Calculated properties

interstitial N at the coincidence interface of tetragonal MoSi2(110) with Ti(0001), A = 0.71 nm² per solute, coincidence lattice of 4:9 surface meshes, azimuthal rotation 0.1°, Ti strained by 2.8% and 2.5% by DFT-r2SCAN (remark: not checked against measurements; an idealized interface, with no sites tried inside the Ti; the conductor would break within itself first) => free-surface segregation energy from an interstitial site in bulk MoSi2 (negative if bound), solute on the MoSi2 fracture surface -4.68 eV
interstitial N at the coincidence interface of tetragonal MoSi2(110) with N-terminated WC-type TaN(0001), 1 solute per 0.71 nm², 4:9 surface unit cell match, twist angle 0.1°, TaN strain 2.8% and 2.5% by DFT-r2SCAN (remark: not checked against measurements; an idealized interface, with no sites tried inside the TaN; the fracture surfaces are metastable; the host has moments that may be an artifact) => free-surface segregation energy from an interstitial site in bulk MoSi2 (negative if bound), solute on the TaN fracture surface -1.94 eV